Crystal	Symmetry	Case	Method	Remark	Result
clean ruthenium (0001) surface	-	reaction [C2H3O2]* + Ru(dmbd)(CO)3 → [C2H3O2]Ru(dmbd)(CO)2* + CO (Ru(dmbd)(CO)3 = tricarbonyl(2,3-dimethylbutadiene)ruthenium) at a full inhibitor layer of acetic acid (bound by AcOH → C2H3O2* + ½ H2; 7.6 per nm²), 10 Pa gas pressure, 1.57 nm² cell	transition-state theory on rev-vdW-DF2//r²SCAN+rVV10	not checked against measurements; an unconfirmed saddle; with estimated vibrations	Arrhenius activation energy Ea with the adsorbed state as initial state, T = 250 °C 2.37 eV; log k (base 10, k in s⁻¹) for the surface reaction from the adsorbed state at 250 °C -11.1; common logarithm of the rate coefficient for the reverse process (per second) at 250 °C 10.9; log10 of the probability of reaction per gas-surface collision at 250 °C -27.2
Ti₂AlC	P6₃/mmc	hydrogen trapped by the titanium vacancy, H adjacent to 3 Ti, after one Al hops from its regular site into the Ti vacancy	r²SCAN	rough, from a coarse k-mesh	V_rel -2.9 Å^3